{"formula": "CF⁻ + N dissociation channel of electron attachment to an isolated FCN molecule", "case": "parent molecule: cyanogen fluoride", "xc": "CCSD(T)//ωB97X-D3(BJ)", "remark": "not checked against measurements", "thermodynamic threshold energy at 0 K [eV]": 6.72}
{"formula": "SF3 + Br⁺ + 2e⁻ channel in the electron ionization of gas-phase SF3Br", "xc": "r²SCAN-D4//ωB97X-D3(BJ)", "remark": "not checked against measurements", "thermodynamic threshold energy at 0 K [eV]": 13.65}
{"formula": "gas-phase dissociative ionization e⁻ + AlEt2 → AlEt + C2H5⁺ + 2 e⁻", "xc": "CCSD(T)//ωB97X-D3(BJ)", "remark": "not checked against measurements", "thermodynamic threshold energy at 0 K [eV]": 9.72}
{"formula": "gas-phase ion-pair formation e⁻ + HfCl(OMe) → HfCl⁺ + OCH3⁻ + e⁻", "xc": "r²SCAN-D4//ωB97X-D3(BJ)", "remark": "not checked against measurements; the spin-orbit correction may lower a closed shell slightly too much", "thermodynamic threshold energy at 0 K [eV]": 10.72}
{"formula": "gas-phase DEA channel IrO2(OH)2 + e⁻ → IrO2(OH) + OH⁻", "xc": "CCSD(T)//ωB97X-D3(BJ)", "remark": "not checked against measurements; some of this molecule's thresholds have a large triples correction", "thermodynamic threshold energy at 0 K [eV]": -0.32}
{"formula": "gas-phase EI fragmentation ZrCl2(OH)2 + e⁻ → [ZrCl(OH)2]⁺ + Cl + 2e⁻", "xc": "r²SCAN-D4//ωB97X-D3(BJ)", "remark": "not checked against measurements", "thermodynamic threshold energy at 0 K [eV]": 11.91}
{"formula": "dissociative ionization of gaseous FeCl2(CO)2 by electron impact to give FeCl2(CO) + CO⁺ + 2 e⁻", "xc": "B2GP-PLYP-D3(BJ)//ωB97X-D3(BJ)", "remark": "not checked against measurements", "thermodynamic threshold energy at 0 K [eV]": 14.56}
{"formula": "gas-phase dissociative electron attachment e⁻ + MeOCH2CH2OMe → CH3OCHCH2OCH3 + H⁻", "case": "parent molecule: 1,2-dimethoxyethane", "xc": "PBE0-D3(BJ)//ωB97X-D3(BJ)", "remark": "not checked against measurements", "thermodynamic threshold energy at 0 K [eV]": 3.23}
{"formula": "the gas-phase dissociative ionization e⁻ + MnMe(CO)4 → MnMe(CO)3⁺ + CO + 2 e⁻", "xc": "PBE0-D3(BJ)//ωB97X-D3(BJ)", "remark": "not checked against measurements; a ground state's spin is unsure", "thermodynamic threshold energy at 0 K [eV]": 8.26}
{"formula": "gas-phase dissociative ionization e⁻ + In(vinyl)2 → In(vinyl) + C2H3⁺ + 2 e⁻", "xc": "PBE0-D3(BJ)//ωB97X-D3(BJ)", "remark": "not checked against measurements", "thermodynamic threshold energy at 0 K [eV]": 10.10}
{"formula": "gas-phase dissociative electron attachment e⁻ + guan → (CH3)2CHNC(N(CH3)2)NC(CH3)2⁻ + H", "case": "parent molecule: the neutral radical of the N,N'-diisopropyl-2-dimethylamidoguanidinato ligand", "xc": "PBE0-D3(BJ)//ωB97X-D3(BJ)", "remark": "not checked against measurements", "thermodynamic threshold energy at 0 K [eV]": 1.37}
{"formula": "gas-phase dissociative electron attachment e⁻ + Mo(NtBu)2Cl2 → Mo(NtBu)Cl2 + NtBu⁻", "xc": "ωB97M-V//ωB97X-D3(BJ)", "remark": "not checked against measurements; the double hybrid and the other functionals disagree", "thermodynamic threshold energy at 0 K [eV]": 3.90}
{"formula": "gas-phase dissociative ionization e⁻ + PhCN → C7H4N⁺ (SMILES N#Cc1[c]cccc1) + H + 2 e⁻", "case": "parent molecule: benzonitrile", "xc": "r²SCAN-D4//ωB97X-D3(BJ)", "thermodynamic threshold energy at 0 K [eV]": 13.67}
{"formula": "gas-phase dissociative ionization e⁻ + SnH(NMe2)2 → Sn(NMe2)2 + H⁺ + 2 e⁻", "xc": "ωB97M-V//ωB97X-D3(BJ)", "remark": "not checked against measurements", "thermodynamic threshold energy at 0 K [eV]": 14.62}
{"formula": "HfH2 + F⁺ + 2e⁻ channel in the electron ionization of gas-phase HfH2F", "xc": "r²SCAN-D4//ωB97X-D3(BJ)", "remark": "not checked against measurements; a structure keeps a stray imaginary mode", "thermodynamic threshold energy at 0 K [eV]": 24.71}
{"formula": "gas-phase dissociative ionization e⁻ + Rh(iPr-amd) → Rh + iPr-amd⁺ (rearranged) + 2 e⁻", "case": "iPr-amd: N,N'-diisopropylacetamidinato", "xc": "ωB97M-V//ωB97X-D3(BJ)", "remark": "not checked against measurements; a ground state's spin is unsure; spin-contaminated; an atom's spin-orbit lowering may be too small", "thermodynamic threshold energy at 0 K [eV]": 8.66}
{"formula": "gas-phase reaction e + PO → O⁺ + P + 2e", "xc": "PBE0-D3(BJ)//ωB97X-D3(BJ)", "remark": "not checked against measurements", "thermodynamic threshold energy at 0 K [eV]": 19.78}
{"formula": "the gas-phase dissociative ionization e⁻ + HfMe(NMe2)2 → Hf(NMe2)2 + CH3⁺ + 2 e⁻", "xc": "PBE0-D3(BJ)//ωB97X-D3(BJ)", "remark": "not checked against measurements", "thermodynamic threshold energy at 0 K [eV]": 13.05}
{"formula": "gas-phase dissociative ionization e⁻ + TaCl4(NHtBu) → TaCl4⁺ + NHtBu + 2 e⁻", "xc": "B2GP-PLYP-D3(BJ)//ωB97X-D3(BJ)", "remark": "not checked against measurements", "thermodynamic threshold energy at 0 K [eV]": 10.69}
{"formula": "gas-phase EI fragmentation pathway RuCl3(NH2) + e⁻ → [RuCl3]⁺ + NH2 + 2e⁻", "xc": "r²SCAN-D4//ωB97X-D3(BJ)", "remark": "not checked against measurements", "thermodynamic threshold energy at 0 K [eV]": 11.64}
{"formula": "the gas-phase dissociative electron attachment e⁻ + SbH2Et → SbH2 + C2H5⁻", "xc": "PBE0-D3(BJ)//ωB97X-D3(BJ)", "remark": "not checked against measurements", "thermodynamic threshold energy at 0 K [eV]": 2.59}
{"formula": "dissociative attachment process e + SnF2Br → Br⁻ + SnF2 in the gas phase", "xc": "r²SCAN-D4//ωB97X-D3(BJ)", "remark": "not checked against measurements", "thermodynamic threshold energy at 0 K [eV]": -2.01}
{"formula": "TiO⁻ + F dissociation channel of electron attachment to an isolated TiOF molecule", "xc": "CCSD(T)//ωB97X-D3(BJ)", "remark": "not checked against measurements; some of this molecule's thresholds have a large triples correction", "thermodynamic threshold energy at 0 K [eV]": 4.59}
{"formula": "gas-phase dissociative ionization e⁻ + InMe(iBu) → InMe + iBu⁺ (rearranged) + 2 e⁻", "xc": "r²SCAN-D4//ωB97X-D3(BJ)", "remark": "not checked against measurements", "thermodynamic threshold energy at 0 K [eV]": 7.39}